Simulation summary

CrTiZrN₃ (I4mm, no. 107), N-site O (ON) (next to 4 Cr, 1 Ti and 1 Zr), 1 out of 15 / HSE06 (remark: doubtful) / net spin magnetization integrated over the cell 12.81 μB / largest atomic spin magnetic moment 3.131 μB
Hf₃ZrS₆Se₂ (P3m1, no. 156), neutral S-site vacancy (VS) (site 5 of 6), 36-atom simulation cell / r2SCAN+rVV10 (remark: doubtful) / net spin magnetization integrated over the cell 0.240 μB / largest atomic spin magnetic moment 0.021 μB
SO₃ (P2₁/c, no. 14), S-site Si (SiS), 1 out of 8 / r2SCAN+D3(BJ) / net spin magnetization integrated over the cell 2 μB / largest atomic spin magnetic moment 0.757 μB
Cs₂UO₄ (I4/mmm, no. 139), U-site Nb (NbU), 1 out of 5 / DD-r2SCANH / net spin magnetization integrated over the cell 1 μB
Li₂Co₃NbO₈ (P6₃mc, no. 186), Co-site Ni (NiCo), 1 out of 6 / PBEsol / net spin magnetization integrated over the cell 1 μB / largest atomic spin magnetic moment 0.821 μB
Mg2Cd2SeTe3 (R3m), V substituting for Cd (next to 4 Te), 1 in 8 / r2SCAN+rVV10 (remark: doubtful: the run may have ended in a false, metastable or unconverged electronic or spin state) / net spin magnetization integrated over the cell 2.926 μB / largest atomic spin magnetic moment 2.566 μB
Sc₂Pt₉Ni (P4/mmm, no. 123), Pt-site Ag (AgPt) (site 1 of 4), 1 out of 18 / PBEsol (remark: doubtful) / net spin magnetization integrated over the cell 0.838 μB / largest atomic spin magnetic moment 0.246 μB
Ca₂MgS₃ (P3̄m1, no. 164), Mg-site Sb (SbMg), 1 out of 4 / N12 (remark: doubtful: the moment doesn't fit the electron count, so bands are partly filled on this k-mesh) / net spin magnetization integrated over the cell 0.716 μB / largest atomic spin magnetic moment 0.122 μB